{"formula": "amorphous SiO₂ sandwiched between Mo(110) electrodes with 1.8 additional O atoms/nm²", "case": "Si atom (bonded to 3 O at 1.64 to 1.70 Å and 1 N at 1.74 Å; bonded to the added N; 3.0 Å into the amorphous SiO2 from the electrode's outer plane) at N on O's site (1.5 Å outside the electrode's outer plane) in a stack", "xc": "PBEsol ΔSCF on r2SCAN geometries", "remark": "atoms' shifts narrowly missed their lab check; one small model of the interface; the stack has a lower, rebuilt form; the oxide's binding energies are probably too high", "Si 2p XPS peak position in binding energy (E_F = 0, calibrated to one measured peak) [eV]": 102.39}
{"formula": "TiN(001)/HfO₂(010)/TiN(001) heterostructure with HfO₂ in the monoclinic phase", "case": "added Si atom (bonded to 1 O at 1.68 Å and 3 N at 1.78 to 1.88 Å; 0.5 Å outside the electrode's outer plane) at Si on Ti's site (0.5 Å outside the electrode's outer plane) in a stack", "xc": "r2SCAN ΔSCF", "remark": "atoms' shifts narrowly missed their lab check; one small model of the interface; the stack has a lower, rebuilt form; the oxide's binding energies are probably too high", "Si 2p XPS peak position in binding energy (E_F = 0, calibrated to one measured peak) [eV]": 101.92}
{"formula": "amorphous SiO2 between Pt(111) electrodes", "case": "mean line of the regular Si atoms 3 to 5.5 Å from the metal in the amorphous SiO2 in a stack", "xc": "PBEsol ΔSCF on r2SCAN geometries", "remark": "one small model of the interface; the stack has a lower, rebuilt form; the oxide's binding energies are probably too high", "Si 2p XPS peak position in binding energy (E_F = 0, calibrated to one measured peak) [eV]": 102.45}